Simulation summary

When Ni3Pt2Co3Fe8 (space group Amm2) (+1.6% biaxial strain in the (100) plane, other dimensions held) is calculated with r2SCAN meta-GGA, the mean density of states in a window of roughly ±0.4 eV centred on E_F is 0.764 states/eV per atom, the DOS spin polarization near E_F is -63.52 % and the maximum atom-resolved spin moment is 3.053 Bohr magnetons. We ran vdW-DF2 on NiZr2Si (space group Amm2) and found that its mean density of states in a window of roughly ±0.4 eV centred on E_F is 1.060 states/eV per atom. When AlGa3In4Sb8 (space group P-4m2) is calculated with r2SCAN meta-GGA (remark: doubtful), the optical constant k at λ = 589 nm is 1.420 and the index of refraction at 193 nm is 0.714. When Al3Ru4Ta (space group P4/mmm) is calculated with r2SCAN meta-GGA, the B_0 is 238 GPa. When VNbTaO6 (space group Cm) (spins parallel) is calculated with DFT (PBEsol), the magnetic moment is 0.33 Bohr magnetons per atom. We ran r2SCAN meta-GGA on Sn2GeC5 (space group Imm2) and found that its mean density of states in a window of roughly ±0.4 eV centred on E_F is 0.247 states/eV per atom. We ran HSEsol on TaReTe4 (space group Pmma) and found that its energy at which optical absorption first reaches 10 per micrometre is 1.305 eV, its reflectivity at 589 nm is 42.51 %, its index of refraction at 589 nm is 4.462, its optical constant k at λ = 589 nm is 1.101, its index of refraction at 193 nm is 1.527 and its optical constant k at λ = 193 nm is 2.367. When Cd2SSe (space group C2/m) is calculated with DFT (PBEsol) (remark: doubtful: it relaxed to a cell whose proportions differ from the given one's by over 8%), the total energy with respect to the I41/amd-ordered phase is -0.358 meV/atom. When SnMn3 (space group Pm-3m) is calculated with PBEsol+DMFT (remark: not the ground state), the largest persistent d-electron local moment in the paramagnet is 3.499 Bohr magnetons and the maximum instantaneous local moment of a d shell is 3.655 Bohr magnetons. We ran HSE06+D3(BJ) on C3H6NSb (space group C2/c) (at 4 GPa) and found that its calculated energy band gap is 4.10 eV. When Ca2AlNbO6 (space group C2/m) is calculated with TASK, the electron band mass is 1.26 m_e. When Hf2NbMo3 (space group R-3m) is calculated with r2SCAN meta-GGA, the cell volume per atom is 18.4 A^3/atom.